Compound; Space group; Case; Functional; Mean lattice thermal conductivity at 300 K [W/(m K)]; Mean lattice thermal conductivity at 300 K with a single isotope of each element [W/(m K)]
Al4GaN5; #71; under an applied pressure of 9 GPa; PET-OMat-S (machine-learned potential); 28.96; 29.14